Calculated properties

AlTaO4 [Pbcn], interstitial H
functional: r2SCAN meta-GGA
remark: may include the filling of a band
binding energy E_b of one inserted H atom: -1.58 eV

rhombohedral Bi3Tl2Te5 [R-3m], H_i
functional: r2SCAN meta-GGA
binding energy E_b of one inserted H atom: -0.45 eV
volume change on inserting one H atom: 15.3 Å3
change in total magnetic moment of the cell on adding one H atom: 0.00 Bohr magnetons

cubic AlNiSi [F-43m], H_i
functional: r2SCAN meta-GGA
remark: sensitive to the k-mesh
binding energy E_b of one inserted H atom: -0.73 eV

PrOs4As12 [Im-3], interstitial H
functional: r2SCAN meta-GGA
remark: 4f moments left out
binding energy E_b of one inserted H atom: -0.16 eV
volume change on inserting one H atom: 3.5 Å3
change in total magnetic moment of the cell on adding one H atom: 0.00 Bohr magnetons

chalcopyrite-type BeSiP2, H_i
functional: r2SCAN meta-GGA
binding energy E_b of one inserted H atom: -1.92 eV
volume change on inserting one H atom: 2.4 Å3
change in total magnetic moment of the cell on adding one H atom: 0.00 Bohr magnetons

rhombohedral Mg7Sc2 [R3m], H_i
functional: r2SCAN meta-GGA
remark: in a cell of 18 atoms
binding energy E_b of one inserted H atom: 1.04 eV
volume change on inserting one H atom: 0.6 Å3

CaY4Sb4Te [I4/mmm], interstitial H
functional: GGA-PBEsol
binding energy E_b of one inserted H atom: -0.64 eV
volume change on inserting one H atom: 0.7 Å3
change in total magnetic moment of the cell on adding one H atom: 0.00 Bohr magnetons

PdIn3 [Pnma], interstitial H
functional: r2SCAN meta-GGA
binding energy E_b of one inserted H atom: -0.71 eV
volume change on inserting one H atom: 7.2 Å3
change in total magnetic moment of the cell on adding one H atom: 0.00 Bohr magnetons

trigonal Al26Ni9Li12Si [P-3m1], H_i
functional: BEEF-vdW
binding energy E_b of one inserted H atom: -0.89 eV
volume change on inserting one H atom: 3.5 Å3
change in total magnetic moment of the cell on adding one H atom: 0.00 Bohr magnetons

LaIn3 [Pm-3m], interstitial H
functional: MS2
remark: in a cell of 8 atoms
binding energy E_b of one inserted H atom: -0.34 eV
volume change on inserting one H atom: 5.2 Å3

tetragonal triiron boride [I-4], H_i
functional: r2SCAN meta-GGA
remark: in a cell of 32 atoms
binding energy E_b of one inserted H atom: -0.33 eV
volume change on inserting one H atom: 3.1 Å3

cubic Fe3Ge [Pm-3m], H_i
functional: r2SCAN meta-GGA
binding energy E_b of one inserted H atom: -0.12 eV
volume change on inserting one H atom: 2.8 Å3
change in total magnetic moment of the cell on adding one H atom: 0.45 Bohr magnetons
decrease in total magnetic moment on adding one H atom: -0.45 Bohr magnetons